Calculated properties

Calculations on GaGeCO₆ in P-1 with r²SCAN+rVV10 yield a mean atomic volume of 12 A^3/atom.